compound	symmetry	system	lab value	method	remark	surface energy [J/m²]
Nb₃CN₂(010)	Immm	8.8 Å slab	-	PBEsol	doubtful: it includes the strain energy of another functional's geometry	1.65
lead metastannate(110)	Cmcm	6.2 Å slab	-	r2SCAN	-	0.86
hcp Y	P63/mmc	(11-20) surface, 10.8 Å film	-	PBE	doubtful: it includes the strain energy of another functional's geometry	1.00
SiO2	C2221	(110) surface, 12.9 Å film	SiO2 (phase not stated): mean surface energy 0.287 J/m² (surface free energy in vacuo)	r2SCAN	doubtful: it includes the strain energy of another functional's geometry	1.92